First-principles data

Task: estimate the HSE result for hexagonal Zr4SnC2Sb (space group P-6m2).
Answer: calculated E_g 0.00 eV

Experimentally, unstrained CdSe (zincblende, F-43m) has a band gap of 1.7 eV (300 K).
Q: What does DFT-LDA give for zinc-blende CdSe (space group F-43m) (+3% uniaxial strain along [111], other dimensions held)?
A: The calculated E_g is 0.17 eV.

Task: estimate the PBEsol+DMFT result for half-Heusler NbIrSn.
Answer: calculated E_g 0.65 eV

Q: What does GGA-PBEsol give for trigonal Rb2KBr3 (space group P-3m1)?
A: The calculated E_g is 4.24 eV.

Task: estimate the GGA-PBEsol result for MgCd2Se2Te (space group Imm2) (on the lattice of MgZn2Se2Te).
Answer: calculated E_g 1.27 eV

Task: estimate the DD-r2SCANH result for monoclinic ZnWO4 (-1.2% uniaxial strain along [001]).
Answer: calculated E_g 5.03 eV

Q: What does HSE give for WMoCo2 (space group Cmmm)?
A: The calculated E_g is 0.00 eV.

Q: What does PBE0 give for tetragonal Cs2ThBr5I (space group I4mm) (-1.6% uniaxial strain along [100])?
A: The calculated E_g is 5.59 eV.

Task: estimate the CAM-B3LYP result for Cu2SiO3 (space group Cmc21) (+0.8% biaxial strain in the (100) plane).
Answer: calculated E_g 5.98 eV

Task: estimate the SG4 result for Ba2MgPd (space group R3m).
Answer: calculated E_g 0.00 eV

Task: estimate the GGA-PBEsol result for tetragonal Zr3Au2Ga (space group P4/mmm).
Answer: calculated E_g 0.00 eV

Q: What does HSE give for Hg2SnGeP4 (space group I-4)?
A: The calculated E_g is 0.59 eV.

Q: What does AM05 give for HfTiSi (space group P4/nmm)?
A: The calculated E_g is 0.00 eV.

Task: estimate the r²SCAN result for W3MoS4Te4 (space group P3m1) (remark: doubtful: so small a gap may close between the k-points).
Answer: calculated E_g 0.05 eV

Experiment gives YCuO2 (phase not stated) an optical gap of 3.5 eV.
Q: What does HSEsol give for delafossite YCuO2 (space group R-3m)?
A: The calculated E_g is 3.91 eV.

Q: What does r²SCAN give for tetragonal ordered Ge0.5Si0.5O2 (space group I4_1md) (-2% uniaxial strain along [110])?
A: The calculated E_g is 4.11 eV.

Task: estimate the BLYP result for tetragonal Hf4Pd (space group I4/mmm).
Answer: calculated E_g 0.00 eV

Q: What does MVS give for tetragonal Sn4CdTe5 (space group I4) (on the lattice of Sn4GeTe5)?
A: The calculated E_g is 0.00 eV.

Task: estimate the HSE result for orthorhombic NaAg2Cl3 (space group Immm).
Answer: calculated E_g 2.58 eV

Q: What does GGA-PBEsol give for tetragonal RuNiAgAl2 (space group I4mm) (+1.5% biaxial strain in the (001) plane)?
A: The calculated E_g is 0.00 eV.

Task: estimate the optB88-vdW+SOC result for hexagonal MnIn (space group P6/mmm).
Answer: calculated E_g 0.00 eV

Q: What does HSE give for trigonal AlSiO3 (space group P-31m)?
A: The calculated E_g is 5.19 eV.

Task: estimate the evGW0@r2SCAN result for BeZn2CdS4 (space group P-42m) (on the lattice of BeZn2CdSe4).
Answer: calculated E_g 3.04 eV

In experiments on MgSiO3 (enstatite, Pbca) at ambient pressure, the band gap is 8.8 eV (300 K, normal-incidence specular reflectance).
Task: estimate the evGW0@r2SCAN result for rhombohedral MgSiO3 (space group R32) (at 8 GPa).
Answer: calculated E_g 9.15 eV